{"compound": "aqueous conversion of [Cr(C2H8N2)2(H2O)2]³⁺ (octahedral, quartet, ligand bound by 4 amine N) to [Cr(C2H8N2)(C2H9N2)(OH)(H2O)2]³⁺ (octahedral, quartet, ligand bound by 3 amine N, protonated at amine N)", "system": "balanced by liquid water; ligand, in any protonation state: ethylenediamine", "method": "ωB97M-V/SMD//B3LYP-D4 with no outer waters", "remark": "not checked against measurements", "standard Gibbs energy change at 25 °C [kJ/mol]": 15.7}
{"compound": "aqueous conversion of [Ca(SO4)(H2O)7] (square antiprismatic, singlet, ligand bound by 1 sulfuryl O) to [Ca(SO4)(H2O)5] (pentagonal bipyramidal, singlet, ligand bound by 2 sulfuryl O)", "system": "balanced by liquid water; ligand, in any protonation state: sulfate", "method": "PBE0-D3(BJ)/SMD//B3LYP-D4 with no outer waters", "remark": "not checked against measurements", "standard Gibbs energy change at 25 °C [kJ/mol]": -14.5}
{"compound": "aqueous conversion of [Zr(C5H8NO2)(OH)3(H2O)] (distorted octahedral, singlet, ligand bound by 1 amine N and 1 carboxyl O) to [Zr(C5H9NO2)(OH)4(H2O)] (octahedral, singlet, ligand bound by 1 carboxyl O, protonated at amine N)", "system": "balanced by liquid water; ligand, in any protonation state: L-prolinate", "method": "r²SCAN-D4/SMD//B3LYP-D4 with no outer waters", "remark": "not checked against measurements", "standard Gibbs energy change at 25 °C [kJ/mol]": 10.4}
{"compound": "aqueous conversion of [TiO(H3SiO4)2(OH)2]²⁻ (distorted square pyramidal, singlet, ligand bound by 2 O, protonated at O ×6) to [TiO(H2SiO4)(H3SiO4)(OH)]²⁻ (tetrahedral, singlet, ligand bound by 2 O, protonated at O ×5)", "system": "balanced by liquid water; ligand, in any protonation state: silicate", "method": "PBE0-D3(BJ)/SMD//B3LYP-D4 with no outer waters", "remark": "not checked against measurements", "standard Gibbs energy change at 25 °C [kJ/mol]": -8.8}
{"compound": "the aqueous conversion of [TiO(C2H6O2)(H2O)3]²⁺ (distorted octahedral, singlet, ligand bound by 2 alcohol OH, protonated at coordinated alcohol O ×2) to [Ti(C2H5O2)(OH)(H2O)3]²⁺ (octahedral, singlet, ligand bound by 1 alcohol O and 1 alcohol OH, protonated at coordinated alcohol O)", "system": "balanced by liquid water; ligand, in any protonation state: ethylene glycol", "method": "ωB97M-V/SMD//B3LYP-D4 with no outer waters", "remark": "not checked against measurements", "standard Gibbs energy change at 25 °C [kJ/mol]": 3.8}
{"compound": "aqueous conversion of [Pd(C2H7NO)2]²⁺ (square planar, singlet, ligand bound by 2 alcohol OH and 2 amine N, protonated at coordinated alcohol O ×2) to [Pd(C2H7NO)2(H2O)2]²⁺ (square planar, singlet, ligand bound by 2 amine N, protonated at alcohol O ×2)", "system": "balanced by liquid water; ligand, in any protonation state: ethanolamine", "method": "ωB97M-V/SMD//B3LYP-D4 with no outer waters", "remark": "not checked against measurements", "standard Gibbs energy change at 25 °C [kJ/mol]": 20.8}
{"compound": "aqueous conversion of [MoO2(C2HO4)2(H2O)] (octahedral, singlet, ligand bound by 3 carboxyl O, protonated at carboxyl O ×2) to [MoO2(C2HO4)2(H2O)2] (octahedral, singlet, ligand bound by 2 carboxyl O, protonated at carboxyl O ×2)", "system": "balanced by liquid water; ligand, in any protonation state: oxalate", "method": "ωB97M-V/SMD//B3LYP-D4 with 12 explicit outer waters and a learned potential's vibrations", "remark": "not checked against measurements; unsure by about 10 kJ/mol", "standard Gibbs energy change at 25 °C [kJ/mol]": 14.0}
{"compound": "aqueous conversion of [NiCl(H2O)5]²⁺ (octahedral, doublet) to [NiCl(H2O)5]²⁺ (octahedral, quartet)", "method": "ωB97M-V/SMD//B3LYP-D4 with no outer waters", "remark": "not checked against measurements; spin-contaminated", "standard Gibbs energy change at 25 °C [kJ/mol]": 11.3}